{"formula": "CN4Si2", "sg": "#41", "case": "palladium incorporated on the silicon sublattice", "xc": "DD-RSH-CAM", "Pd–N nearest-neighbour bond length for charge +2 [Å]": 1.94, "Δr(Pd) from the lattice site, q = +2 [Å]": 0.48, "Pd–N nearest-neighbour bond length for charge +1 [Å]": 1.93, "Δr(Pd) from the lattice site, q = +1 [Å]": 0.37, "Pd–N nearest-neighbour bond length for charge 0 [Å]": 1.94, "Δr(Pd) from the lattice site, q = 0 [Å]": 0.36}
{"formula": "Al7GaN8", "sg": "#8", "case": "interstitial palladium, alloy with ordered site occupancies", "xc": "DFT (r2SCAN)", "Pd–N nearest-neighbour bond length for charge -2 [Å]": 2.02}